Calculations on a single Si atom on free-standing monolayer 1H-MoS2 with two S vacancies, one per face, as close together as possible with transition-state theory on RPBE-D3(0) on r2SCAN+rVV10 geometries (remark: not checked against measurements; bonds of the sheet break open; only between two bound sites, not for getting free; assumes that the spin changes freely; rough, by a factor of ten or more; no tunnelling) yield a log10 of the rate of crossing the barrier through the sheet in s⁻¹ (from where it lands, 25 °C) of -31.9 and a log10 of the rate of crossing the barrier through the sheet in s⁻¹ (from where it lands, 400 °C) of -7.0.
Calculations on a single Ar atom on free-standing monolayer 1H-WSe2 with two Se vacancies, one per face, as close together as possible with transition-state theory on HSE06-D3(BJ) on r2SCAN+rVV10 geometries (remark: not checked against measurements; bonds of the sheet break open; new bonds form within the sheet; rough, by a factor of ten or more; no tunnelling) yield a log10 of the rate of crossing the barrier through the sheet in s⁻¹ (per opening, from the gas at 1 bar, 25 °C) of -79.8 and a log10 of the rate of crossing the barrier through the sheet in s⁻¹ (per opening, from the gas at 1 bar, 400 °C) of -31.9.
Calculations on one Cl atom on free-standing monolayer 1H-MoS2 with O in place of one S of the upper face with transition-state theory on r2SCAN+rVV10 (remark: not checked against measurements; bonds of the sheet break open; new bonds form within the sheet; the atom probably desorbs more easily than it passes; rough, by a factor of ten or more; no tunnelling) yield a log10 of the rate of crossing the barrier through the sheet in s⁻¹ (from where it lands from above, 25 °C) of -111.7, a log10 of the prefactor for crossing the barrier through the sheet in s⁻¹ (from where it lands from above, 25 °C) of 11.1, a log10 of the rate of crossing the barrier through the sheet in s⁻¹ (from where it lands from above, 400 °C) of -43.2 and a log10 of the prefactor for crossing the barrier through the sheet in s⁻¹ (from where it lands from above, 400 °C) of 11.1.
Calculations on one Br atom on isolated graphene with one C6 ring removed and the dangling bonds of its 6 rim carbons each saturated by one H with transition-state theory on r2SCAN+rVV10 (remark: not checked against measurements; the atom probably desorbs more easily than it passes; rough, by a factor of ten or more; no tunnelling) yield a log10 of the rate of crossing the barrier through the sheet in s⁻¹ (from where it lands, 25 °C) of -30.3, a log10 of the prefactor for crossing the barrier through the sheet in s⁻¹ (from where it lands, 25 °C) of 11.5, a log10 of the rate of crossing the barrier through the sheet in s⁻¹ (from where it lands, 400 °C) of -7.0 and a log10 of the prefactor for crossing the barrier through the sheet in s⁻¹ (from where it lands, 400 °C) of 11.5.
Calculations on a single oxygen atom on a suspended single-layer 1H-MoS2 membrane with one sulfur atom missing from its upper side with transition-state theory on rev-vdW-DF2 on r2SCAN+rVV10 geometries (remark: not checked against measurements; bonds of the sheet break open; the guest pulls one of the sheet's atoms from its place; assumes that the spin changes freely; rough, by a factor of ten or more; no tunnelling) yield a log10 of the rate of crossing the barrier through the sheet in s⁻¹ (from where it lands from above, 25 °C) of -91.5 and a log10 of the rate of crossing the barrier through the sheet in s⁻¹ (from where it lands from above, 400 °C) of -33.3.
Calculations on one S atom on free-standing graphene with a single C vacancy whose 3 rim atoms are replaced by N with transition-state theory on r2SCAN+rVV10 (remark: not checked against measurements; bonds of the sheet break open; the atom probably desorbs more easily than it passes; rough, by a factor of ten or more; no tunnelling) yield a log10 of the rate of crossing the barrier through the sheet in s⁻¹ (from where it lands, 25 °C) of -38.8, a log10 of the prefactor for crossing the barrier through the sheet in s⁻¹ (from where it lands, 25 °C) of 12.7, a log10 of the rate of crossing the barrier through the sheet in s⁻¹ (from where it lands, 400 °C) of -10.1 and a log10 of the prefactor for crossing the barrier through the sheet in s⁻¹ (from where it lands, 400 °C) of 12.7.